Calculated properties

1. amorphous InGaZnO4, O atom (neighbours Ga at 1.96 Å (which has 6 O), In at 2.10 Å (6 O), In at 2.14 Å (5 O); 2.59 Å from the defect) at interstitial H (charge -1; as H on metal; nearest metals In at 1.8 Å, In at 1.8 Å, Ga at 2.7 Å, Ga at 3.1 Å and In at 3.2 Å): r2SCAN ΔSCF (remark: not checked against measurements; a learned potential made the glass; usually not the lowest form at this charge; without the cell's charged background, about 0.2 eV higher per unit of positive charge) core-level O 1s binding-energy shift (relative to its element's mean in the defect-free film) -1.01 eV
2. trimolybdenum silicide (space group Pm-3n), Si_Mo–V_Mo defect complex: r²SCAN (remark: not checked against measurements) binding energy (positive if they attract) (Mo vacancy and Si on Mo's site) 0.17 eV
3. the reaction CHCOH* → CCOH* + H* on Cu(111): rev-vdW-DF2 C-H distance in the transition state (breaking bond) 1.70 Å, magnitude of the transition state's imaginary frequency (rigid slab) 1058 cm-1, net Bader charge on the adsorbate in the transition state -0.70 e, zero-point correction to the forward barrier -0.18 eV
4. bare W(110), reaction Zr(NMe2)4 → Zr(NMe2)3* + NMe2* (Zr(NMe2)4 = tetrakis(dimethylamido)zirconium) at a full inhibitor layer of bis(dimethylamino)dimethylsilane (bound by SiMe2(NMe2)2 → SiC4H12N* + C2H6N*; 1.3 per nm²), 1.48 nm² cell, gas at 10 Pa: transition-state theory on rev-vdW-DF2//r2SCAN+rVV10 (remark: not checked against measurements; a product has no bond to the surface, and might desorb; includes a rearrangement of the surface; the inhibitors move aside, over an unknown barrier; with estimated vibrations) log10 of the net rate per site in s⁻¹, ignoring competing reactions (150 °C) -22.8, log10 of the net rate per site in s⁻¹, ignoring competing reactions (250 °C) -19.7, log10 of the net rate per site in s⁻¹, ignoring competing reactions (350 °C) -17.6
5. decomposition of surface-bound N(CH3)2 to surface-bound CH3NCH2 and hydrogen adatom on Mo(111): rev-vdW-DF2 (remark: this method missed its lab check) activation barrier from the adsorbed reactant 0.61 eV
6. the gas-phase reaction Mo(MeCp)(CO)(NO) + Si(OH)2(OSiH3)2 → MoH(OSi(OH)(OSiH3)2)(MeCp)(CO)(NO), second reactant: a molecular model of a geminal silanol; surface modeled: silica: ωB97M-V//ωB97X-D3(BJ) (remark: not checked against measurements) reaction enthalpy at 298 K -130.9 kJ/mol, Gibbs energy of reaction at 100 °C and 1 bar -49.0 kJ/mol, Gibbs energy of reaction at 200 °C and 1 bar -26.3 kJ/mol, Gibbs energy of reaction at 300 °C and 1 bar -3.7 kJ/mol, Gibbs energy of reaction at 400 °C and 1 bar 19.0 kJ/mol
7. a-SiO2 (4.1 OH/nm²), reaction Mo(cht)(CO)3 → Mo(cht)(CO)2* + CO (Mo(cht)(CO)3 = tricarbonyl(cycloheptatriene)molybdenum) at a full inhibitor layer of trimethoxy(propyl)silane (bound by Si(nPr)(OMe)3 + H* → SiC5H13O2* + CH4O; 2.8 per nm²), less one molecule per cell,, A = 1.45 nm², P = 10 Pa: transition-state theory on ωB97M-V//r2SCAN+rVV10 (remark: not checked against measurements; from a constrained structure, not a true saddle; one patch of a glass that a learned potential made; the slab has a lower form; with estimated vibrations) log10 of the net rate per site in s⁻¹, ignoring competing reactions (150 °C) -4.8, log10 of the net rate per site in s⁻¹, ignoring competing reactions (250 °C) -4.1, log10 of the net rate per site in s⁻¹, ignoring competing reactions (350 °C) -3.6
8. gaseous SiCl(OH2), name: aquachlorosilicon: ωB97M-V//ωB97X-D3(BJ) (remark: not checked against measurements) adiabatic ionization energy 6.07 eV
9. surface Al vacancy on Al/Rh-terminated RhAl(110) (CsCl structure), unreconstructed surface: r2SCAN + transition-state theory with r2SCAN vibrations (remark: this method missed its lab check on pure metals' adatoms) log10 of the defect's own diffusion coefficient in cm²/s at 300 °C (along [001]) -13.1, log10 of the surface mass-transport diffusivity δD in cm³/s at 100 °C (along [001], stoichiometric crystal) -51.4, log10 of the surface mass-transport diffusivity δD in cm³/s at 300 °C (along [001], stoichiometric crystal) -36.8, log10 of the surface mass-transport diffusivity δD in cm³/s at 400 °C (along [001], stoichiometric crystal) -32.7
10. gas-phase DEA channel Lu(OH)3 + e⁻ → Lu(OH)2 + OH⁻: r2SCAN-D4//ωB97X-D3(BJ) (remark: not checked against measurements) thermochemical threshold energy at 0 K 3.41 eV
11. freestanding HfO2 membrane with (001) faces and 2 cation layers, derived from the tetragonal P42/nmc polymorph, hkl for a 3.6 × 3.6 × 5.2 Å cell, adsorbate-free, in-plane cell optimized, symmetry enforced, areas quoted as cleaved: one-shot HSE06 on r2SCAN+rVV10 orbitals and geometries (remark: not checked against measurements; keeps its phase only while its symmetry is held; the k-mesh can miss a band edge) electron affinity (from the bulk band edge, mean of both faces) 2.46 eV
12. clean GaAs(110) slab: r2SCAN on r2SCAN+rVV10 geometries electronic dielectric constant (in the middle of a thin slab, along its normal) 12.3
13. Si–N bond cleavage by aqueous OH⁻ in the silicon nitride cluster model Si(NH2)3-NHSiH3, associative pathway, 3 additional explicit waters, etchant concentration 1 mol/L: B3LYP-D4/C-PCM (remark: this method missed its lab check; ωB97M-V's Si-N barriers are far below those from measured etch rates) Gibbs energy rise at 25 °C (between the two points that set ωB97M-V's barrier) 80.0 kJ/mol
14. gas-phase negative ion formation via e⁻ + SiOCl2 → SiCl2⁻ + O: r2SCAN-D4//ωB97X-D3(BJ) (remark: not checked against measurements) thermochemical threshold energy at 0 K 4.28 eV
15. platinum (space group Fm-3m), cleavage fracture on a (111) plane decorated with Cu_Pt substitutional defects, Cu areal density 3.72 nm⁻², i.e. 1 per 4 in-plane primitive cells, uncharged cell, interlayer spacing 2.27 Å at the cut: r²SCAN (remark: not checked against measurements; a lower, probably false magnetic state was set aside) change in the rigid work of separation per Cu atom (from the pure crystal's) 0.44 eV, peak traction (in rigid separation) 28.9 GPa, relative change in the peak traction (from the pure crystal's) 5.8 %
16. zinc blende indium monoarsenide (space group F-43m), Si_In center: r2SCAN+rVV10 with HSE06 band edges + a hydrogenic model with r2SCAN's band mass (remark: spin-orbit coupling matters here, and is left out; this method missed its lab check) transition level above valence band (+1/0) 0.42 eV, transition level below conduction band (+1/0) 0.00 eV
17. the reaction RuO(OH)* → RuO* + OH* on Ru(10-15): rev-vdW-DF2 (remark: the barrier may be too low, as DFT didn't follow the whole path) Ru-O distance in the transition state (breaking bond) 2.61 Å, magnitude of the transition state's imaginary frequency (rigid slab) 173 cm-1, net Bader charge on the adsorbate in the transition state -1.00 e, zero-point correction to the forward barrier -0.02 eV
18. TaN (space group P-6m2), free-standing 0.72 nm thick (0001) film, 5 atomic layers, both faces Ta-terminated, with 6.7 Cl atoms/nm² adsorbed in an ordered layer on the top face, 300 K, current along [11-20]: PBEsol + non-self-consistent spin-orbit coupling on rescaled r2SCAN geometries (remark: not checked against measurements; a slightly lower magnetic state may exist; the adsorbed atoms are so close that they probably repel and overlap; for the clean film: functionals differ widely on its moments) ratio to the clean film's ballistic conductance (along the same crystal direction) 0.530
19. short-circuited capacitor of tetragonal P4mm BaTiO3(001) with Ni-terminated NiAl(001) electrodes, 16 cation planes thick, ending in TiO2 below and BaO above, CsCl-type NiAl strained to fit the film, abrupt single-domain model, polarized toward the top interface, reached by spontaneous reversal from the opposite polarity: r2SCAN+rVV10 (remark: not checked against measurements; a band edge is near the Fermi level in r2SCAN+rVV10, so carriers may spill into the film) out-of-plane zero-field polarization of the structure in the film's middle 33.7 μC/cm², electric displacement field in the film's middle 33.6 μC/cm²
20. gas-phase reaction GeH2F2 → GeHF2 + H: a collision-limit estimate on CCSD(T)//PBE0-D3(BJ) (remark: not checked against measurements) log10 of an upper bound on the high-pressure rate constant in s⁻¹ (200 °C) -22.5, log10 of an upper bound on the high-pressure rate constant in s⁻¹ (300 °C) -15.5, log10 of an upper bound on the high-pressure rate constant in s⁻¹ (400 °C) -10.7
21. V_O in a-In-Ga-Zn-O (In:Ga:Zn = 3:1:1), mean of O bonded to 1 In and 2 Ga: r²SCAN (remark: a learned potential made the glass; not checked against measurements) energy relative to the average O site (charge +2) -0.15 eV
22. gas-phase reaction HfCl3(OtBu) → HfCl3(OH) + Me2C=CH2: r2SCAN-D4//PBE0-D3(BJ) (remark: not checked against measurements) activation enthalpy at 298 K (one step) 187.7 kJ/mol
23. dissociative electron ionisation of an isolated MoO2ClI molecule into MoO2Cl⁺, atomic iodine and 2 outgoing electrons: PBE0-D3(BJ)//ωB97X-D3(BJ) (remark: not checked against measurements) thermochemical threshold energy at 0 K 12.25 eV
24. B1 MgO with 4 substitutional Ba on the Mg sublattice per 16-formula-unit supercell, single SQS, relaxed to zero stress: LDA (remark: not checked against measurements; the rock-salt cell is probably only metastable; the rock-salt cell is partly reconstructed) energy relative to 0.75 rock-salt MgO + 0.25 rock-salt BaO 517.6 meV per formula unit